Q: What does HISS give for V_As close to the interface of Al2O3 and As-terminated In0.5Ga0.5As(001) (interface 1, upper (001) surface of In0.5Ga0.5As, As-terminated, adjoining Al2O3: site 9.7 Å within In0.5Ga0.5As, bonded to 2 Ga + 2 In) (remark: one site in one model; one charge is only metastable; not converged with the cell's size; the same calculation in HSE06 missed its lab check)?
A: The +1/-1 CTL relative to the In0.5Ga0.5As VBM is 0.95 eV, the 0/-1 CTL relative to the In0.5Ga0.5As VBM is 0.92 eV and the -1/-2 CTL relative to the In0.5Ga0.5As VBM is 1.41 eV.